Simulation summary

Crystal & Symmetry & Theory & Result \\
\hline
cubic Laves phase Ni2La & - & r²SCAN & ρph(300 K) along the best-conducting direction (r2SCAN) 32.98 μΩ-cm \\
PdNiTe & Pnma, orthorhombic & r²SCAN & ρph(300 K) along the best-conducting direction (r2SCAN) 19.27 μΩ-cm \\
TiVC2 & C2/m & r²SCAN & ρph(300 K) along the best-conducting direction (r2SCAN) 31.04 μΩ-cm; resistivity anisotropy ρ_max/ρ_min (r2SCAN) 1.22; Ziman resistivity ρe-ph at T = 77 K (r²SCAN) 2.66 μΩ-cm; r2SCAN phonon-limited TCR at 300 K 0.452 % per K; electron mean free time in the Drude model at 300 K 6.96 fs; r2SCAN plasma frequency 4.49 eV \\
ordered Hf0.75Ti0.25N & R-3m, rhombohedral & r²SCAN & ρph(300 K) along the best-conducting direction (r2SCAN) 22.13 μΩ-cm; resistivity anisotropy ρ_max/ρ_min (r2SCAN) 1.14; Ziman resistivity ρe-ph at T = 77 K (r²SCAN) 2.86 μΩ-cm; r2SCAN phonon-limited TCR at 300 K 0.406 % per K; τ_Drude (300 K, r2SCAN) 4.3 fs; r2SCAN plasma frequency 7.04 eV \\
Lu3Pt2Ga9 & Imm2 & r²SCAN & ρph(300 K) along the best-conducting direction (r2SCAN) 29.40 μΩ-cm; resistivity anisotropy ρ_max/ρ_min (r2SCAN) 2.67; Ziman resistivity ρe-ph at T = 77 K (r²SCAN) 10.18 μΩ-cm; r2SCAN phonon-limited TCR at 300 K 0.346 % per K; electron mean free time in the Drude model at 300 K 7.25 fs; r2SCAN plasma frequency 3.67 eV \\
SnNi4Sc & F-43m, cubic & r²SCAN & ρph(300 K) along the best-conducting direction (r2SCAN) 51.65 μΩ-cm \\
Rh2KP2 & I4/mmm, tetragonal & r²SCAN & ρph(300 K) along the best-conducting direction (r2SCAN) 13.55 μΩ-cm \\
Ti2CAs & P63/mmc & r²SCAN & ρph(300 K) along the best-conducting direction (r2SCAN) 30.49 μΩ-cm; resistivity anisotropy ρ_max/ρ_min (r2SCAN) 1.56; Ziman resistivity ρe-ph at T = 77 K (r²SCAN) 3.46 μΩ-cm; r2SCAN phonon-limited TCR at 300 K 0.424 % per K; τ_Drude (300 K, r2SCAN) 7.2 fs; r2SCAN plasma frequency 4.13 eV \\